First-principles data

Q: What does HSE06 hybrid DFT give for a carbon atom occupying a nitrogen lattice site (C_N) in BaN2Si (Cmce) (atomic position 8e: 0.25, 0.4, 0.25)?
A: The transition level above valence band (+1/0) is 0.48 eV, the transition level below conduction band (+1/0) is 3.65 eV, the transition level above valence band (0/-1) is 1.42 eV and the transition level below conduction band (0/-1) is 2.70 eV.

Q: What does r2SCAN meta-GGA give for the (10-10) surface of Zr (P63/mmc) (ending in Zr over 2 Zr)?
A: The outer atoms move out from slab middle (Zr) is -0.06 Å.

Q: What does r²SCAN+rVV10 give for ordered In0.25Ga0.75Sb(110) (P-43m) (Ga2Sb2-terminated, with InGaSb2 beneath, from the bulk band edges)?
A: The ionization potential is 4.69 eV.

Task: estimate the HSE06 hybrid DFT result for the (101) surface of K2HgCl4·H2O (Pbam) (ending in K over KH, from the bulk band edges).
Answer: ionization potential 6.94 eV

Q: What does r2SCAN meta-GGA give for a neutral missing scandium atom (V_Sc) in O3ScY (Ibca) (8c site (0.46, 0, 0.25), under Sc-rich conditions)?
A: The unrelaxed formation energy is 15.55 eV and the change of net moment is 1 μB.

Q: What does HSE06 hybrid DFT give for BaC2N2O2(10-110) (R-3c) (O-terminated, with N beneath, from the bulk band edges)?
A: The electron affinity is 0.85 eV.

Q: What does r²SCAN+rVV10 with HSE06 band edges give for a missing phosphorus atom (V_P) in CaP2Sr2 (Ibam)?
A: The zero phonon line (electron capture at charge +2) is 1.21 eV, the relaxation energy (electron capture at charge +2) is 0.33 eV, the mean phonon energy (electron capture at charge +2) is 22 meV, the lower bound on the Huang Rhys factor (electron capture at charge +2) is 14.9, the classical barrier to nonradiative capture (electron capture at charge +2) is 0.58 eV and the emission peak if radiative (electron capture at charge +2) is 0.88 eV.

Task: estimate the r²SCAN+rVV10 with HSE06 band edges result for a promethium atom occupying a calcium lattice site (Pm_Ca) in AgCaLaTe3 (P21/m) (at the defect's most favorable μ limit).
Answer: formation energy with Fermi level at valence band top (charge +1) -0.69 eV and formation energy with Fermi level at valence band top (charge 0) 0.54 eV

Task: estimate the HSE06 hybrid DFT result for a fluorine–zirconium defect pair (F_O–Zr_Si) in low quartz (O2Si) (remark: shallow levels aren't counted).
Answer: highest stable charge 1 e and lowest stable charge -1 e

Task: estimate the r2SCAN meta-GGA result for Si and V on each other's sites in A15 V3Si (Pm-3n) (charge: 0).
Answer: energy to exchange two nearby atoms 1.49 eV

Task: estimate the r2SCAN meta-GGA result for Au4Ga3(101) (I4/mmm) (terminated by half a plane of Ga, with Au beneath).
Answer: work function 4.44 eV

Task: estimate the r²SCAN with HSE06 band edges result for P on Al's site in Al7BN8 (Cm) (site 4b at 0.26 0.25 0.51) (remark: further charges may be stable).
Answer: transition level above valence band (+2/0) 4.20 eV, transition level below conduction band (+2/0) 0.89 eV, transition level above valence band (0/-2) 4.38 eV and transition level below conduction band (0/-2) 0.71 eV

Task: estimate the r2SCAN meta-GGA result for a random alloy of Ti0.5Re0.5 (P63/mmc) (remark: The cell didn't keep the structure that is given, since the atoms of one kind of site moved 0.41 Å together, its atoms lie 0.37 Å (rms) from their sites and it was strained by 11%, so its values are those of a distorted form).
Answer: volume 15.2 Å³ per atom

Task: estimate the r²SCAN+rVV10 with HSE06 band edges result for Li on Cd's site in CdZnTe2 (R3m).
Answer: transition level above valence band (0/-1) 0.06 eV and transition level below conduction band (0/-1) 1.62 eV

Task: estimate the r2SCAN meta-GGA result for a neutral missing tin atom (V_Sn) in SnSr2 (Pnma) (Sn-rich limit).
Answer: unrelaxed formation energy 3.35 eV and change of net moment 1.9 μB

Q: What does r²SCAN+U give for FFeO3Te(001) (P21/c) (O-terminated, with Te beneath)?
A: The outer atoms move out from slab middle (O) is -1.19 Å.